Computed values

formula & symmetry & case & functional & remark & result \\
\hline
alpha-cristobalite GeO2 & P41212 & - & r2SCAN-L & - & mh* (harmonic average over directions) 2.691 mₑ \\
RbLi2BrCl2 & Immm, no. 71 & -1.6% uniaxial deformation along [010] & TASK & doubtful & mh* (harmonic average over directions) 1.435 mₑ \\
tin disulfide & R-3m, no. 166 & (10-10) biaxial strain, ε = +1.5% & rev-vdW-DF2 & doubtful & mh* (harmonic average over directions) 1.159 mₑ \\
C2H9N4O4P & Cc & at 3 GPa & r2SCAN+D4 & doubtful & mh* (harmonic average over directions) 4.230 mₑ \\
Rb2PdH6 & Fm-3m, no. 225 & (001) biaxial strain, ε = -1% & vdW-DF-C09 & doubtful & mh* (harmonic average over directions) 3.863 mₑ \\
InSiTe3 & - & sheet, -3% biaxial strain in its plane & LDA & - & mh* (harmonic average over directions) 0.228 mₑ; strain energy 19.47 meV/atom; average in-plane stress σ2D (+ tensile, − compressive) -2.536 N/m \\
ordered Cs0.5K0.5Te0.5Se0.5 & P3m1, no. 156 & +2.4% uniaxial deformation along [11-20] & r2SCAN & - & mh* (harmonic average over directions) 1.761 mₑ; strain energy 1.166 meV/atom; σ (uniaxial, tension positive) 0.363 GPa \\
HfSn2SSe5 & P3m1, no. 156 & +0.75% uniaxial deformation along [1-100] & r2SCAN+D3(BJ) & - & mh* (harmonic average over directions) 0.599 mₑ; strain energy 0.477 meV/atom; σ (uniaxial, tension positive) 0.838 GPa \\
RuN3O3I & P6_3mc, no. 186 & at the lattice parameters of RuN3O3Br & LDA & doubtful & mh* (harmonic average over directions) 2.805 mₑ \\
C22H18N4O6S2 & P2_1/c, no. 14 & - & r2SCAN+D3(BJ) & - & mh* (harmonic average over directions) 3.904 mₑ \\
ordered Mg0.5Zn0.5S0.75Te0.25 & R3m, no. 160 & - & HLE16 & - & mh* (harmonic average over directions) 0.554 mₑ \\
ordered LaTa0.5Nb0.5O4 & P-1, no. 2 & - & PBEsol & - & mh* (harmonic average over directions) 1.875 mₑ \\